DFT results

gas-phase ligand exchange PtH(MeCp)(CH3)2 + AlH3 → PtH2(MeCp)(CH3) + AlH2(CH3) | ωB97X-D3(BJ) | new Pt–H bond length in the first product 1.55 Å | MBO of the newly formed Pt–H bond in product 1 0.87 | charge on Pt in the first product from Hirshfeld population analysis 0.34 e | length of the newly formed Al–C bond in the second product 1.95 Å | Mayer bond order of the second product's new aluminum–carbon bond 1.07 | q<sub>Hirshfeld</sub>(Al) in product 2 0.52 e